Calculated properties

Formula & Symmetry & Case & Theory & Remark & CBM depth below vacuum [eV] \\
\hline
Na2CrO4·4H2O & P21/c & (001) surface, ending in H over half a plane of Na and O, from the bulk band edges & HSE06 hybrid DFT & - & 3.13 \\
V3CuO8(001) surface & No. 2 & O-terminated, with O and V beneath, from the bulk band edges & HSE06 hybrid DFT & - & 6.20 \\
potassium pentafluoroaluminate(100) surface & No. 123 & terminated by a half layer of K, with 2 F beneath, from the bulk band edges & r2SCAN meta-GGA & - & -1.39 \\
BaSc2Si3O10 & P21/m & (001) surface, ending in 2 O (out of BaO2) over Ba (out of BaO2) and Si2O2, from the bulk band edges & r2SCAN meta-GGA & - & 1.42 \\
CoCaBaN2(010) surface & No. 12 & CoCaBaN2-terminated, with CoCaBaN2 beneath, from the bulk band edges & HSE06 hybrid DFT & - & 2.03 \\
Cu2Ga2Te3S & C2 & (11-1) surface, ending in Cu over Te, from the bulk band edges & HSE06 hybrid DFT & - & 3.81 \\
β-potassium tetrafluoroargentate(II) & - & (010) face, F-terminated, with K beneath, from the bulk band edges & r2SCAN meta-GGA & - & 4.12 \\
CuCoP2O8(010) surface & No. 11 & O-terminated, with O and CuCoP2O4 beneath, from the bulk band edges & HSE06 hybrid DFT & - & 7.91 \\
Sn4AuK3(110) surface & No. 59 & terminated by a half layer of K, with K and Sn beneath, from the bulk band edges & r2SCAN meta-GGA & - & 2.15 \\
GaTi2V2Se8 & Imm2 & (110) surface, ending in 4 Se over TiV, from the bulk band edges & r2SCAN meta-GGA & - & 5.25 \\
CsSmMnSe3 & Cmcm & (021) surface, ending in half a plane of Sm over Se, from the bulk band edges & HSE06 hybrid DFT & 4f levels left out & 1.67 \\
SnGa5La3O14(10-10) surface & No. 150 & O-terminated, with GaO beneath, from the bulk band edges & HSE06 hybrid DFT & - & 2.57 \\